Computed values

| crystal | method | remark | log10 of the forward rate constant in s⁻¹ at 200 °C | log10 of the forward rate constant in s⁻¹ at 300 °C | log10 of the forward rate constant in s⁻¹ at 400 °C | base-10 logarithm of the per-site reverse rate constant in s⁻¹ at 300 °C and unit coverages |
|---|---|---|---|---|---|---|
| cyclo[C(C(CH2)2)CHCHC(CH3)CHCH](ads) → cyclo[C(C(CH2)2)CCHC(CH3)CHCH](ads) + H(ads) on Ru(10-15) | harmonic transition-state theory on rev-vdW-DF2 | this method missed its lab check on barriers | 7.4 | 8.3 | 8.9 | 6.1 |